First-principles data

We ran vdW-DF on Mo2IrNiSi2 (F-43m) and found that its DOS within ~0.4 eV of EF is 0.973 states/eV per atom.

When monoclinic C₃Nb₅TaTe₆ (Cm) (in the unit cell of TaNb₅C₃Se₆) is calculated with optB86b-vdW, the DOS within ~0.4 eV of EF is 0.323 states/eV per atom.

We ran r2SCAN meta-GGA on delta-Ni₂Si (uniaxial ε_[010] = +2%, ε⊥ = 0) and found that its DOS within ~0.4 eV of EF is 0.407 states/eV per atom, its energy relative to the unstrained structure is 4.891 meV/atom and its uniaxial stress σ (positive in tension) is 7.049 GPa.

When NiPb4 (P3121) is calculated with GGA-PBEsol, the DOS within ~0.4 eV of EF is 0.513 states/eV per atom.